Simulation summary

Calculations on monolayer MoS₂ with 11.5 S per nm² replaced by O (in-plane supercell area: 1.40 nm2) with RPBE//r2SCAN+rVV10 yield a vacuum potential energy step change from the unmodified surface, relative to the deep-slab potential of 1.38 eV.

Calculations on the (0001) face of beta-Si₃N₄ bearing, per square nanometer, 6.0 F and 6.0 NH, then modified by adsorption of 1.3 HF per square nanometer (in-plane supercell area: 1.50 nm2) with r2SCAN+rVV10 (remark: a rebuilt layer, which a real surface needn't reach) yield a vacuum potential energy step change from the unmodified surface, relative to the deep-slab potential of 0.07 eV.

With RPBE//r2SCAN+rVV10, we obtain for F adsorbed on clean Si(100)-p(2×2) with tilted dimers, 3.4 atoms/nm² (in-plane supercell area: 1.18 nm2) (remark: r2SCAN+rVV10 missed its lab check on level shifts) a vacuum potential energy step change from the unmodified surface, relative to the deep-slab potential of 0.59 eV.

Calculations on α-cristobalite SiO₂(101) with 4.9 single silanols per nm², after replacing 1.2 OH per nm² by F (in-plane supercell area: 1.63 nm2) with RPBE//r2SCAN+rVV10 yield a vacuum potential energy step change from the unmodified surface, relative to the deep-slab potential of 0.14 eV.

With RPBE//r2SCAN+rVV10, we obtain for initially clean amorphous HfO₂ after adsorption of 5.0 HBr/nm² (in-plane supercell area: 1.20 nm2) (remark: a rebuilt layer, which a real surface needn't reach; one patch of a glass that a learned potential made) a vacuum potential energy step change from the unmodified surface, relative to the deep-slab potential of 0.90 eV.

Calculations on pristine InP(110) after adsorption of 8.2 HF/nm² (in-plane supercell area: 1.47 nm2) with RPBE//r2SCAN+rVV10 (remark: a rebuilt layer, which a real surface needn't reach; r2SCAN+rVV10 missed its lab check on level shifts) yield a vacuum potential energy step change from the unmodified surface, relative to the deep-slab potential of 0.33 eV.

With RPBE//r2SCAN+rVV10, we obtain for HF-adsorbed hydroxylated hexagonal La₂O₃(0001) (6.7 HF nm⁻², rearranged OH termination) (in-plane supercell area: 1.20 nm2) (remark: a rebuilt layer, which a real surface needn't reach) a vacuum potential energy step change from the unmodified surface, relative to the deep-slab potential of 1.01 eV.

With rev-vdW-DF2//r2SCAN+rVV10, we obtain for initially bare anatase TiO2(101), after replacing 5.2 O per nm² by 2 Br each (1.16 nm² cell) (remark: a rebuilt layer, which a real surface needn't reach) a vacuum potential energy step change from the unmodified surface, relative to the deep-slab potential of 0.93 eV.

With r2SCAN+rVV10, we obtain for AlN(10-10), with one F on each top Al and one H on each top N, after replacing 6.5 N per nm² by 3 F each (in-plane supercell area: 0.93 nm2) (remark: a rebuilt layer, which a real surface needn't reach) a vacuum potential energy step change from the unmodified surface, relative to the deep-slab potential of -0.60 eV.

Calculations on α-Al₂O₃ (0001), hydroxylated to 15.3 bridging OH per nm², with 4.4 HCl adsorbed per nm² (in-plane supercell area: 1.37 nm2) with r2SCAN+rVV10 yield a vacuum potential energy step change from the unmodified surface, relative to the deep-slab potential of 2.97 eV.

Calculations on S-substituted wurtzite ZnO(10-10) (4.5 O per nm² replaced, starting from the bare surface) (in-plane supercell area: 1.34 nm2) with RPBE//r2SCAN+rVV10 yield a vacuum potential energy step change from the unmodified surface, relative to the deep-slab potential of 0.68 eV.

With HSE06//r2SCAN+rVV10, we obtain for hydroxylated β-Ga₂O₃(010) (5.8 terminal and 5.8 bridging OH/nm²) after adsorption of 5.8 HCl/nm² (in-plane supercell area: 1.37 nm2) (remark: a rebuilt layer, which a real surface needn't reach) a vacuum potential energy step change from the unmodified surface, relative to the deep-slab potential of 0.30 eV.

With r2SCAN+rVV10, we obtain for hydroxylated bixbyite In₂O₃(111) (3.4 bridging OH/nm²) after adsorption of 2.3 HCl/nm² (in-plane supercell area: 1.78 nm2) (remark: a rebuilt layer, which a real surface needn't reach) a vacuum potential energy step change from the unmodified surface, relative to the deep-slab potential of 1.06 eV.

With rev-vdW-DF2//r2SCAN+rVV10, we obtain for GaN(0001), with OH on three in four of the top Ga atoms and H2O on the rest, after adsorbing 1.9 HCl per nm² (1.05 nm² cell) (remark: a rebuilt layer, which a real surface needn't reach; the polar slab has an unscreened field; the starting surface has a lower form) a vacuum potential energy step change from the unmodified surface, relative to the deep-slab potential of 0.55 eV.

With HSE06//r2SCAN+rVV10, we obtain for Si₀.₅Ge₀.₅(100)-(2×1), with one H on each dimer atom, after replacing 6.5 H per nm² by F (in-plane supercell area: 1.23 nm2) (remark: a rebuilt layer, which a real surface needn't reach; one random arrangement of the alloy; r2SCAN+rVV10 missed its lab check on level shifts) a vacuum potential energy step change from the unmodified surface, relative to the deep-slab potential of 1.12 eV.

With HSE06//r2SCAN+rVV10, we obtain for hydroxylated rutile SnO2(110), with 4.7 terminal OH and 4.7 bridging OH per nm², after replacing 9.3 OH per nm² by F (1.29 nm² cell) (remark: sensitive to the slab's thickness) a vacuum potential energy step change from the unmodified surface, relative to the deep-slab potential of 2.62 eV.

Calculations on HF/m-ZrO₂(-111) at a coverage of 3.0 HF per nm², starting from the clean surface (in-plane supercell area: 1.33 nm2) with r2SCAN+rVV10 (remark: a rebuilt layer, which a real surface needn't reach) yield a vacuum potential energy step change from the unmodified surface, relative to the deep-slab potential of -0.34 eV.

With HSE06//r2SCAN+rVV10, we obtain for initially bare bixbyite-type Y₂O₃(111) after O → 2 Cl exchange at 4.6 O sites per nm² (in-plane supercell area: 1.94 nm2) (remark: a rebuilt layer, which a real surface needn't reach) a vacuum potential energy step change from the unmodified surface, relative to the deep-slab potential of 1.29 eV.

With rev-vdW-DF2//r2SCAN+rVV10, we obtain for initially clean amorphous InGaZnO₄ after adsorption of 12.0 HF/nm² (in-plane supercell area: 1.16 nm2) (remark: a rebuilt layer, which a real surface needn't reach; one patch of a glass that a learned potential made) a vacuum potential energy step change from the unmodified surface, relative to the deep-slab potential of 0.86 eV.

With r2SCAN+rVV10, we obtain for pristine MgO(100) after adsorption of 2.8 HF/nm² (in-plane supercell area: 1.41 nm2) (remark: a rebuilt layer, which a real surface needn't reach) a vacuum potential energy step change from the unmodified surface, relative to the deep-slab potential of 0.64 eV.